{"compound": "iron oxyfluoride (FeOF)", "space_group": "Pmn2_1", "system": "neutral Fe-site vacancy (V_Fe), cell size N_atoms = 24", "method": "PBEsol", "net spin moment of the cell [μB]": 2, "largest spin moment on one atom [μB]": 3.185}
{"compound": "ordered CuAl0.5Ga0.5Se2", "space_group": "I-4", "system": "neutral antisite Cu on the Al sublattice (Cu_Al), 40-atom supercell, referenced to the pure elements", "method": "PBE", "formation energy [eV]": 1.88}
{"compound": "pyrite iridium oxide(110) slab", "system": "8.6 Å thick", "method": "r2SCAN", "work function [eV]": 5.27}
{"compound": "Zn2SSe", "space_group": "P-4m2", "system": "neutral Zn vacancy, under -0.8% of biaxial strain in the (001) plane, 32-atom cell, from the pure elements", "method": "PBEsol+D3(BJ)", "remark": "doubtful: it includes the strain energy of another functional's geometry", "formation energy [eV]": 3.60}